Simulation summary

the aqueous cleavage of the Si-Si bond of Si(SiH3)F2-SiH3 (a cluster model of silicon) by F⁻ (3 further explicit waters, etchant at 1 mol/L, associative path) was studied in DLPNO-CCSD(T)/CBS//B3LYP-D4 plus ωB97M-V/SMD solvation (remark: this method missed its lab check; the change with temperature is unreliable), where its lg(k/s⁻¹) per bond from Eyring theory at 80 °C and c(etchant) = 1 mol/L equals 2.9. Within ωB97M-V/C-PCM//B3LYP-D4, the reaction in water in which the HO2⁻ anion oxidizes the Ge–H bond of the Ge cluster model GeH(GeH3)2-H (1 further explicit water, etchant at 1 mol/L, one-step oxidation) (remark: this method missed its lab check; the change with temperature is unreliable; probably too high, as this functional overestimates saddles with a long O-O bond; with so few waters the separated reactants lie too high, so the etchant seems too reactive; ωB97M-V's barriers for Ge and SiGe are far above those from measured etch rates) is found to have a lg(k/s⁻¹) per bond from Eyring theory at 80 °C and c(etchant) = 1 mol/L of -7.6.